Simulation summary

NdMgGa2 in I4_1/amd; r2SCAN (remark: 4f moments left out); magnetic moment per atom: 0.00 μB/atom
Fe5Pt4 in I4/mmm; r2SCAN; magnetic moment per atom: 1.88 μB/atom
Ca9Mo2O9 in I4/mmm, (001) surface; r2SCAN; work function: 3.18 eV
BiHgO2Cl(20-1) surface in C2/m; r²SCAN+D4; specific surface energy: 0.41 J/m²
Zr3Ir3SiP2 in Pnma; r2SCAN; atomic volume: 15.6 Å^3/atom
Ti9C4O2(11-23) surface in P-3c1; r2SCAN; specific surface energy: 2.20 J/m²
Al3VO6(001) surface in C2; r²SCAN+U; specific surface energy: 1.70 J/m²
magnesium telluride (MgTe) in Pnma; rev-vdW-DF2; E_hull (compound itself excluded from the hull): 57 meV per atom